First-principles data

revTPSS gives gamma-triphosphorus pentanitride (Imm2) ((001)-plane biaxial strain: +1.2%) a hole mass (harmonic mean over directions) of 0.996 m_e.